DFT results

Ni4AlPSe4 (P-3m1) by r²SCAN+rVV10 → atomic volume 17.2 Å3/atom